titanium indium oxide (Ti6In2O) (space group Fm-3m); r²SCAN; average volume per atom 16.1 Å3/atom